Simulation summary

formula	symmetry	functional	result
Cu$_2$HfO$_4$	I4$_1$/a, No. 88	r2SCAN+rVV10	calculated density 8.80 g/cm3; energy above the convex hull of competing phases 35 meV per atom; atomization energy per atom 5.84 eV per atom
Ca$_2$MoCu	P2/m, No. 10	r2SCAN	enthalpy of formation 0.04 eV per atom